Computed values

At the r²SCAN-D4//ωB97X-D3(BJ) level, the gas-phase dissociative ionization e⁻ + MgCp(NEt2) → MgCp⁺ + NEt2 + 2 e⁻ (remark: not checked against measurements) shows a reaction threshold energy from thermochemistry at 0 K of 9.39 eV.
At the CCSD(T)//ωB97X-D3(BJ) level, the gas-phase dissociative ionization e⁻ + HiPr-fmd → (CH3)2CHNCHNH⁺ (rearranged) + iPr + 2 e⁻ (parent molecule: N,N'-diisopropylformamidine) shows a reaction threshold energy from thermochemistry at 0 K of 9.28 eV.
At the B2GP-PLYP-D3(BJ)//ωB97X-D3(BJ) level, the gas-phase dissociative electron attachment e⁻ + Te(NH2)(NHtBu) → Te(NH2)⁻ + NHtBu (remark: not checked against measurements) shows a reaction threshold energy from thermochemistry at 0 K of 0.64 eV.
At the ωB97M-V//ωB97X-D3(BJ) level, the gas-phase dissociative electron attachment e⁻ + LaCp2Br → LaCp2⁻ + Br (remark: not checked against measurements; a ground state's spin is unsure; spin-contaminated) shows a reaction threshold energy from thermochemistry at 0 K of 4.44 eV.
At the B2GP-PLYP-D3(BJ)//ωB97X-D3(BJ) level, the gas-phase dissociative ionization e⁻ + Ru(acac)2(cod) → Ru(acac)2 + cod⁺ + 2 e⁻ (acac: acetylacetonato, cod: 1,5-cyclooctadiene) (remark: not checked against measurements) shows a reaction threshold energy from thermochemistry at 0 K of 11.09 eV.
According to CCSD(T)//ωB97X-D3(BJ), the gas-phase dissociative ionization e⁻ + Zr(NMe2) → Zr + NMe2⁺ (rearranged) + 2 e⁻ (remark: not checked against measurements; a ground state's spin is unsure; an atom's spin-orbit lowering may be too small) has a reaction threshold energy from thermochemistry at 0 K of 9.36 eV.
At the ωB97M-V//ωB97X-D3(BJ) level, the gas-phase dissociative ionization e⁻ + InCl2(hfac) → InCl(hfac)⁺ + Cl + 2 e⁻ (hfac: hexafluoroacetylacetonato) (remark: not checked against measurements) shows a reaction threshold energy from thermochemistry at 0 K of 11.57 eV.
According to r²SCAN-D4//ωB97X-D3(BJ), the gas-phase dissociative electron attachment e⁻ + Co(EtCp)(OH) → Co(EtCp) + OH⁻ (remark: not checked against measurements) has a reaction threshold energy from thermochemistry at 0 K of 2.67 eV.
According to B2GP-PLYP-D3(BJ)//ωB97X-D3(BJ), the gas-phase dissociative ionization e⁻ + MgCp(tBu) → Mg(tBu)⁺ + Cp + 2 e⁻ (remark: not checked against measurements) has a reaction threshold energy from thermochemistry at 0 K of 9.73 eV.
At the PBE0-D3(BJ)//ωB97X-D3(BJ) level, the gas-phase ion-pair formation e⁻ + NbF5(PMe3) → NbF4(PMe3)⁺ + F⁻ + e⁻ (remark: not checked against measurements) shows a reaction threshold energy from thermochemistry at 0 K of 8.57 eV.
At the CCSD(T)//ωB97X-D3(BJ) level, the gas-phase ion-pair formation e⁻ + Ta(NtBu)(OH) → Ta(OH)⁻ + NtBu⁺ (rearranged) + e⁻ (remark: not checked against measurements) shows a reaction threshold energy from thermochemistry at 0 K of 11.91 eV.
At the CCSD(T)//ωB97X-D3(BJ) level, the gas-phase ion-pair formation e⁻ + NiCpF → NiF⁻ + Cp⁺ + e⁻ (remark: not checked against measurements; a ground state's spin is unsure; an electronic state is unsure) shows a reaction threshold energy from thermochemistry at 0 K of 11.02 eV.
According to r²SCAN-D4//ωB97X-D3(BJ), the Cr(CO)₄(N₂)⁻ + CO channel of dissociative attachment to Cr(CO)₅(N₂) in the gas phase (remark: not checked against measurements; the double hybrid and the other functionals disagree) has a reaction threshold energy from thermochemistry at 0 K of -0.46 eV.
At the ωB97M-V//ωB97X-D3(BJ) level, the Sc(OAc)₂⁻ + OAc channel of dissociative attachment to Sc(OAc)₃ in the gas phase (remark: not checked against measurements) shows a reaction threshold energy from thermochemistry at 0 K of 5.77 eV.
At the PBE0-D3(BJ)//ωB97X-D3(BJ) level, the gas-phase dissociative ionization e⁻ + PdCl2(tmeda) → PdCl2 + tmeda⁺ + 2 e⁻ (tmeda: tetramethylethylenediamine) (remark: not checked against measurements) shows a reaction threshold energy from thermochemistry at 0 K of 9.84 eV.
According to CCSD(T)//ωB97X-D3(BJ), the gas-phase dissociative electron attachment e⁻ + SiCl3(OSiMe3) → SiCl2(OSiMe3) + Cl⁻ (remark: not checked against measurements) has a reaction threshold energy from thermochemistry at 0 K of 1.32 eV.